DFT results

[HSE06 ΔSCF on r2SCAN+rVV10 geometries] hydroxylated (001) face of anatase-phase TiO2 bearing 4.7 terminal OH groups per square nanometer, Ti atom (in C6H15O3Ti; bonded to 3 O, and to 2 O of the surface) of the adsorbed product of the step O-H* + Ti(OEt)4 → O-Ti(OEt)3* + EtOH, at a coverage of 0.78/nm² (remark: its lab check passed, but had no case like this; the real surface's full reconstruction is left out; its calibration, in a metal, may not carry over; the product may have lower forms; less sure for a transition metal in a compound): Ti 2p3/2 BE (vs. E_vac of the adsorbate-free surface, one-point calibration to experiment) = 463.12 eV
[PBEsol ΔSCF on r2SCAN+rVV10 geometries] bare β-Si3N4(0001), Ti atom (in C6H18N3Ti; bonded to 3 N, and to 3 N of the surface) of reacted Ti(NMe2)4 (split into C6H18N3Ti (on N and Si) and C2H6N (on Si)), coverage 0.67 per nm² (remark: its lab check passed, but had no case like this; the surface is metastable, as it has a lower form; its calibration, in a metal, may not carry over; other products may be lower; less sure, as electrons probably drifted into a level that the hole pulls down; less sure for a transition metal in a compound): Ti 2p3/2 BE (vs. E_vac of the adsorbate-free surface, one-point calibration to experiment) = 461.96 eV
[r2SCAN ΔSCF on r2SCAN+rVV10 geometries] bare C54-TiSi2(001), surface Ti atom (bonded to 8 Si, and to N of the adsorbate; 0.1 Å above the adsorbate-free surface's top heavy atom; one of 2 alike) beside intact adsorbed HfCp(NMe2)3, coverage 0.64 per nm² (remark: its lab check passed, but had no case like this; the thin slab distorts; the surface is metastable, as it has a lower form; partly dissociated, with a bond stretched by over 18%; its calibration, in a metal, may not carry over; at best metastable, as a reacted form is lower): binding energy of the Ti 2p3/2 photoemission line (zero at the Fermi level, calibrated using one measured line) = 454.10 eV
[PBEsol ΔSCF on r2SCAN+rVV10 geometries] pristine Ti(0001), surface Ti atom (bonded to H and 9 Ti, and to C of the adsorbate; 0.1 Å above the adsorbate-free surface's top heavy atom) beside reacted SiMe3(NMe2) (split into C5H14NSi (on Ti) and H (on Ti)), at a coverage of 0.84/nm² (remark: its lab check passed, but had no case like this; other products may be lower): binding energy of the Ti 2p3/2 photoemission line (zero at the Fermi level, calibrated using one measured line) = 453.78 eV, Ti 2p3/2 relative binding energy (substrate line set to zero) = 0.05 eV
[RPBE ΔSCF on r2SCAN+rVV10 geometries] bare, unpassivated NiSi(010) (space group No. 62, Pnma setting, b shortest), Ti atom (bonded to 4 O, and to 2 Ni of the surface) of intact adsorbed Ti(OMe)4, at a coverage of 0.89/nm² (remark: its lab check passed, but had no case like this; the thin slab distorts; the surface is metastable, as it has a lower form; partly dissociated, with a bond stretched by over 18%; its calibration, in a metal, may not carry over; less sure for a transition metal in a compound): binding energy of the Ti 2p3/2 photoemission line (zero at the Fermi level, calibrated using one measured line) = 455.40 eV